First-principles data

r2SCAN + T-matrix and Boltzmann transport predicts that Ti incorporated on the Zn sublattice in ZnInGaO4 (R3m) (ordered model, charge +2, no free-carrier scattering, 1e20 defects/cm³, averaged over directions) (remark: this method missed its lab check on dopants that give free carriers; the defect's scattering is probably a little low; the real, disordered material conducts heat much less well) has a lattice thermal conductivity κ_L at 300 K including only the force-constant perturbation of the defect of 21.7 W/m·K.